reaction Ru(acac)2(CO)2(g) + 3 O2(g) → Ru(s) + 12 CO(g) + 7 H2(g), acac: acetylacetonate by r2SCAN+rVV10//rev-vdW-DF2 (remark: this method missed its lab check, putting depositions too far uphill) → electronic reaction energy 5.74 eV, reaction free energy with each gas at 1 bar (200 °C) -6.64 eV, reaction free energy with each gas at 1 bar (300 °C) -8.79 eV, reaction free energy with each gas at 1 bar (400 °C) -10.94 eV
gas-phase reaction Zr(MeCp)2Me(OMe) + H2O → Zr(MeCp)Me(OH)(OMe) + MeCpH by CCSD(T)//PBE0-D3(BJ) (remark: not checked against measurements; the barrier from the reactants' complex may be much higher) → activation enthalpy at 298 K (one step, from separated reactants) 95.2 kJ/mol
amorphous SiO$_2$ with 4.1 OH/nm², reaction O-H* + MoO2Cl2 → O-MoO2Cl* + HCl at a full inhibitor layer of trimethoxy(phenyl)silane (bound by SiPh(OMe)3 + H* → SiC8H11O2* + CH4O; 2.1 per nm²), slab cell with a surface area of 1.45 nm² by r2SCAN+rVV10 (remark: one patch of a glass that a learned potential made; the slab has a lower form) → reacting H-Cl distance at the transition state 1.44 Å, reacting Mo-O distance at the transition state 2.01 Å, reacting O-H distance at the transition state 1.37 Å, reacting Mo-Cl distance at the transition state 2.85 Å
a-Ga$_2$O$_3$, O atom (of a hydroxyl; neighbours Ga at 1.96 Å (which has 5 O), Ga at 2.12 Å (4 O); H at 0.967 Å; 0.97 Å from the defect) at interstitial H (charge -1; as a hydroxyl; nearest metals Ga at 2.4 Å, Ga at 2.7 Å, Ga at 3.6 Å, Ga at 3.7 Å and Ga at 3.7 Å) by DFT-r2SCAN (remark: not checked against measurements; a learned potential made the glass; metals trap two of the electrons, and in HSE06 such forms are almost never as stable as charge +1; without the cell's charged background, about 0.2 eV higher per unit of positive charge; with the core hole its sign may differ) → initial-state O 1s binding-energy shift (relative to its element's mean in the defect-free film) -0.39 eV, initial-state O 1s binding-energy shift (relative to the same atom without the defect) -0.24 eV
amorphous Si$_3$N$_4$ with 4.3×10¹⁴ cm⁻² NH$_2$ and 4.3×10¹⁴ cm⁻² NH, reaction N-H* + MoO2Cl2 → N-MoO2Cl* + HCl at a full inhibitor layer of 1,2,4-triazole (bound by triazole + NH2* → C2H2N3* + NH3; 3.4 per nm²), slab cell with a surface area of 1.16 nm² by rev-vdW-DF2//r2SCAN+rVV10 (remark: not checked against measurements; its edge-sharing tetrahedra may be unusually reactive; one patch of a glass that a learned potential made; the slab has a lower form) → transition-state energy (relative to the separated reactants) 0.60 eV, activation barrier (from the adsorbed state) 1.69 eV
vacancy-compensated Sb-doped Pca2₁ ZrO$_2$, Sb on 6.25% of cation sites and vacancies on 1.56% of O sites, σ = 0, one Zr$_{30}$Sb$_2$O$_{63}$ SQS supercell, coherent polarization reversal with polar/spacer layer exchange by r2SCAN+rVV10 (remark: this method missed its lab check; real films switch at far lower fields) → intrinsic coercive field from the path's steepest slope (forward) 11.9 MV/cm, intrinsic coercive field from the path's steepest slope (backward) 8.1 MV/cm
Ba-doped SrTiO$_3$ perovskite (1 Ba replacing Sr per 4 f.u.), (001) film at +3% biaxial strain, space group Pm, pseudocubic axes a ≤ b, single domain at 0 K and fixed strain by DFT (LDA) (remark: the same calculation in r2SCAN+rVV10 missed its lab check; for one orientation of the dopants; the cell is polar, so this may be a frozen ferroelectric's response; omits the quantum motion that keeps real SrTiO3 non-polar) → mean static permittivity 51.8, static permittivity normal to the film 61.1, static permittivity along a 45.2, static permittivity along b 49.0, static permittivity along c 61.1
Si$_4$O$_5$N$_2$ layer on Si(001), Si dangling bond (backed by three Si, a centre of the Pb family) with added F near the interface, in the silicon, 0.9 Å away from interface 1 by DFT-HSE06 (remark: one site in one model; shallow levels aren't counted; a lower structure may be missing) → stable charge across the gap of Si 0.00 e
O atom transfer from adsorbed RuO$_4$ to the Al-terminated RuAl(100) surface, leaving RuO$_3$* by r2SCAN+rVV10//rev-vdW-DF2 (remark: this method puts whole depositions too far uphill; the surface itself rearranges) → reaction energy (each species adsorbed separately) -0.05 eV
a-InGaZnO (In:Ga:Zn = 5:1:6), Zn atom (bonded to 4 O at 1.97 to 2.05 Å) (the lower in coupling of 2 such), pristine structure from quench run 1 by r2SCAN with semicore states (remark: such values missed their lab check; a learned potential made the glass) → quadrupole coupling C_Q of ⁶⁷Zn -19.6 MHz
Si (silicon), Cu$_\text{i}$–Zn$_\text{Si}$ pair, charge +1, spin 1, about C3v symmetry, nucleus: Si with 3 Si at 2.35 Å, 1 Zn at 2.55 Å and 1 Cu at 2.58 Å, with the most spin, mean of 3 alike by r2SCAN on HSE06 geometries (remark: the ground state is unsure; probably depends on the cell's size; the isotropic part lacks core polarization) → isotropic ²⁹Si hyperfine coupling a -28.5 MHz, axial ²⁹Si hyperfine coupling b (A∥ = a + 2b) -10.7 MHz
gaseous TaCl2(OiPr)3 by PBE0-D3(BJ) → dipole moment 1.78 D, HOMO energy -8.17 eV, theoretical HOMO-LUMO gap 6.73 eV, zero-point energy 780.6 kJ/mol, standard entropy at 298 K 661 J/(mol K), harmonic wavenumber of the strongest infrared band 1047 cm-1